Computed values

Calculations on BN in P-6m2 (-3% biaxial strain in the (0001) plane) with DFT (LDA) (remark: doubtful) yield a hole effective mass mh* harmonically averaged over directions of 0.839 mₑ.
With TASK, we obtain for MgSiNSb in P3m1 a hole effective mass mh* harmonically averaged over directions of 0.228 mₑ.
With DFT-r2SCAN, we obtain for GeBi3SbSe7 in P3m1, #156 a hole effective mass mh* harmonically averaged over directions of 0.179 mₑ.
With DFT-PBE, we obtain for AlB2N3 in Cmc2_1, #36 (-1.6% biaxial strain in the (010) plane) (remark: doubtful) a hole effective mass mh* harmonically averaged over directions of 1.124 mₑ.
Calculations on ordered Sc0.75Al0.25N in Cmmm, #65 (+1.6% biaxial strain in the (001) plane, other dimensions held) with DFT-PBEsol (remark: doubtful: the gap is so narrow that the bands may be inverted) yield a hole effective mass mh* harmonically averaged over directions of 0.298 mₑ.
Calculations on SiGe in P21/m (+1.2% biaxial strain in the (001) plane) with DFT-PBE yield a hole effective mass mh* harmonically averaged over directions of 0.122 mₑ, a strain-induced change in total energy of 3.391 meV atom⁻¹ and a direction-averaged in-plane stress σip (positive for tension) of 2.024 GPa.
Calculations on cubic calcium zirconate with DFT-r2SCAN (remark: doubtful) yield a hole effective mass mh* harmonically averaged over directions of 1.311 mₑ.
With PBE+D3(BJ), we obtain for Cs2RbInF6 in Fm-3m a hole effective mass mh* harmonically averaged over directions of 1.918 mₑ.
With revPBE+D3(BJ), we obtain for Al4Se3S in P3m1 a hole effective mass mh* harmonically averaged over directions of 0.428 mₑ.
Calculations on ordered InGa0.5Al0.5S3 in Cm, #8 (+2% biaxial strain in the (010) plane) with DFT-PBEsol yield a hole effective mass mh* harmonically averaged over directions of 0.712 mₑ, a strain-induced change in total energy of 3.459 meV atom⁻¹ and a direction-averaged in-plane stress σip (positive for tension) of 1.419 GPa.
With DFT-r2SCAN, we obtain for In5ScN6 in P31m, #157 a hole effective mass mh* harmonically averaged over directions of 0.423 mₑ.
With DFT-PBEsol, we obtain for a free-standing 2D crystal of Hf3S4Se2 (-0.75% biaxial strain in its plane) a hole effective mass mh* harmonically averaged over directions of 0.206 mₑ.
With DFT-PBEsol, we obtain for CaVAsO6 in Cm, #8 (-0.5% biaxial strain in the (001) plane) (remark: doubtful) a hole effective mass mh* harmonically averaged over directions of 5.932 mₑ.
With AM05, we obtain for ordered Mg0.25Zn0.75O in P3m1, #156 (-1.2% biaxial strain in the (11-20) plane) a hole effective mass mh* harmonically averaged over directions of 0.809 mₑ.
With PBE+D3(BJ), we obtain for CsRbI2 in P4/mmm (remark: doubtful) a hole effective mass mh* harmonically averaged over directions of 0.911 mₑ.
With DFT-r2SCAN, we obtain for In4Ga3P6As in Cm, #8 a hole effective mass mh* harmonically averaged over directions of 0.179 mₑ.
Calculations on YScGaN3 in P3m1, #156 (+1.5% biaxial strain in the (0001) plane, other dimensions held) with DFT-PBE yield a hole effective mass mh* harmonically averaged over directions of 0.585 mₑ, a strain-induced change in total energy of 7.139 meV atom⁻¹ and a direction-averaged in-plane stress σip (positive for tension) of 6.325 GPa.
Calculations on ordered Sn1.5Ge1.5N4 in Pm, #6 with DFT-PBE (remark: doubtful) yield a hole effective mass mh* harmonically averaged over directions of 2.671 mₑ.
Calculations on a free-standing 2D crystal of YTeI with PW91 yield a hole effective mass mh* harmonically averaged over directions of 0.572 mₑ and an in-plane ⟨Y2D⟩ of 27.65 N/m.
With DFT-PBEsol, we obtain for BiAl3O6 in Cm, #8 a hole effective mass mh* harmonically averaged over directions of 1.770 mₑ.
With TPSS, we obtain for TaNb2PO10 in Pm, #6 a hole effective mass mh* harmonically averaged over directions of 1.910 mₑ.
With DFT-PBE, we obtain for Al2PAs in P3m1 (on the lattice of Ga2PAs) a hole effective mass mh* harmonically averaged over directions of 0.334 mₑ.
Calculations on NiCO3 in R-3c (+2% uniaxial strain along [11-20]) with DFT-PBEsol (remark: doubtful) yield a hole effective mass mh* harmonically averaged over directions of 2.938 mₑ.
Calculations on InGaS2 in P63mc with DFT (LDA) yield a hole effective mass mh* harmonically averaged over directions of 0.292 mₑ.